crystal & case & functional & remark & defect density threshold for 10% suppression of κph at T = 300 K [cm⁻³] & defect density threshold for 50% suppression of κph at T = 300 K [cm⁻³] \\
\hline
AlN & point defect C_N, C relaxed into a vacancy–C_i-like complex with q = +5, phonon–electron scattering omitted, directional avg. & PBEsol (partly with r2SCAN force constants) + T-matrix and Boltzmann transport & the same calculation in r2SCAN missed its lab check on dopants that give free carriers; the defect's scattering is probably a little low & 1.9e+18 & 2.5e+19 \\